Simulation summary

| compound | system | theory | remark | NQCC C_Q for ¹⁷O [MHz] | EFG asymmetry parameter η |
|---|---|---|---|---|---|
| InGaZnO4 (amorphous, quench rate = 3 K/ps) | O atom (bonded to 2 In and 1 Ga; 2.64 Å from the defect) at interstitial H (charge +1; as a hydroxyl; nearest metals Ga at 2.3 Å, Ga at 2.6 Å, In at 2.8 Å, In at 3.1 Å and In at 3.1 Å) | r²SCAN | such values missed their lab check; a learned potential made the glass | 5.68 | 0.29 |